Calculated properties

low-density amorphous InGaZnO4 (5.53 g/cm³), Zn atom (bonded to 4 O; 2.62 Å from the defect) at interstitial H (charge -1; as H on metal; nearest metals Ga at 1.6 Å, In at 2.5 Å, In at 2.5 Å, Zn at 2.6 Å and Ga at 2.6 Å) / LAK on r2SCAN geometries (remark: such values missed their lab check; a learned potential made the glass; usually not the lowest form at this charge) / ⁶⁷Zn C_Q 37.1 MHz
non-crystalline In–Ga–Zn oxide with [In]:[Ga]:[Zn] = 1:1:4, Zn atom (bonded to 4 O; 3.76 Å from the defect) at an O vacancy holding two H (charge +2; as one H on metal and a hydroxyl; the missing O was bonded to 4 Zn; nearest metals Zn at 2.0 Å, Zn at 2.3 Å, Zn at 2.3 Å, Zn at 2.3 Å and Zn at 3.5 Å) / HSE06 on r2SCAN geometries (remark: such values missed their lab check; a learned potential made the glass) / ⁶⁷Zn C_Q -11.9 MHz
amorphous In-Zn oxide (In:Zn = 1:3), Zn atom (bonded to 3 O at 1.87 to 1.91 Å), defect-free, quenched sample 3 / r²SCAN (remark: such values missed their lab check; a learned potential made the glass) / ⁶⁷Zn C_Q 51.0 MHz / EFG asymmetry parameter η 0.20
non-crystalline In–Ga–Zn oxide with [In]:[Ga]:[Zn] = 1:3:6, Zn atom (bonded to 4 O; 3.89 Å from the defect) at interstitial H (charge +1; as a hydroxyl; nearest metals Ga at 2.4 Å, Zn at 2.6 Å, Zn at 2.7 Å, Zn at 2.8 Å and Ga at 3.2 Å) / HSE06 on r2SCAN geometries (remark: such values missed their lab check; a learned potential made the glass) / ⁶⁷Zn C_Q 15.9 MHz